First-principles data

When CuHg2AlTe4 (Pmn21) is calculated with AMSET without the carriers' screening of phonons (r²SCAN's bands fitted to HSE06's, with spin-orbit coupling), the AMSET-calculated hole mobility μh at 900 K is 14 cm² V⁻¹ s⁻¹, the p-type PF_max (AMSET, 900 K) is 12.6 μW/(cm K²), the p-type Seebeck coefficient S (10¹⁹ cm⁻³, 900 K, AMSET) is 414 μV K⁻¹, the dimensionless figure of merit at 900 K, optimized over hole concentration, for an assumed phonon thermal conductivity is 0.72, the AMSET hole mobility along the second-best axis at 900 K is 13 cm² V⁻¹ s⁻¹ and the Fröhlich scattering rate for holes in the pristine material at 900 K is 178.7 per ps.
When Mg2CdZn2Te5 (I-4m2) is calculated with AMSET without the carriers' screening of phonons (r²SCAN's bands fitted to HSE06's, with spin-orbit coupling), the AMSET-calculated hole mobility μh at 900 K is 7 cm² V⁻¹ s⁻¹, the p-type PF_max (AMSET, 900 K) is 8.5 μW/(cm K²), the p-type Seebeck coefficient S (10¹⁹ cm⁻³, 900 K, AMSET) is 452 μV K⁻¹, the dimensionless figure of merit at 900 K, optimized over hole concentration, for an assumed phonon thermal conductivity is 0.55, the AMSET hole mobility along the second-best axis at 900 K is 10 cm² V⁻¹ s⁻¹ and the Fröhlich scattering rate for holes in the pristine material at 900 K is 228.1 per ps.
We ran AMSET without the carriers' screening of phonons (r²SCAN's bands fitted to HSE06's, with spin-orbit coupling) on orthorhombic Sr2Ge (Pnma) and found that its AMSET-calculated hole mobility μh at 900 K is 4 cm² V⁻¹ s⁻¹, its p-type PF_max (AMSET, 900 K) is 4.5 μW/(cm K²), its p-type Seebeck coefficient S (10¹⁹ cm⁻³, 900 K, AMSET) is 422 μV K⁻¹, its dimensionless figure of merit at 900 K, optimized over hole concentration, for an assumed phonon thermal conductivity is 0.36, its AMSET hole mobility along the second-best axis at 900 K is 4 cm² V⁻¹ s⁻¹ and its Fröhlich scattering rate for holes in the pristine material at 900 K is 320.9 per ps.
When CuPN2 (I-42d) is calculated with AMSET without the carriers' screening of phonons (r²SCAN's bands fitted to HSE06's, with spin-orbit coupling), the AMSET-calculated hole mobility μh at 900 K is 1 cm² V⁻¹ s⁻¹, the p-type PF_max (AMSET, 900 K) is 7.4 μW/(cm K²), the p-type Seebeck coefficient S (10¹⁹ cm⁻³, 900 K, AMSET) is 667 μV K⁻¹, the dimensionless figure of merit at 900 K, optimized over hole concentration, for an assumed phonon thermal conductivity is 0.62, the AMSET hole mobility along the second-best axis at 900 K is 1 cm² V⁻¹ s⁻¹ and the Fröhlich scattering rate for holes in the pristine material at 900 K is 198.7 per ps.